ordered TiSe₀.₅S₀.₅ in Imm2, neutral missing S atom, 32-atom supercell, elemental reference states / rev-vdW-DF2 (remark: doubtful: it includes the strain energy of another functional's geometry) / defect formation energy: 5.02 eV
ordered Sc₀.₆Al₀.₄N in I4/mmm, (1 1 0) facet, 8.7 Å thin film / optB88-vdW / IP: 3.65 eV
LiAgSnAs₂ in P4̄m2 / PBE+D3 / near-Fermi-level density of states (DOS, window half-width ≈ 0.4 eV): 0.152 states/eV per atom
Al₃As₂Sb in Imm2 / MACE-MPA-0 (machine-learned potential) / lowest zone-centre optic mode frequency (negative when imaginary): 79.00 cm^-1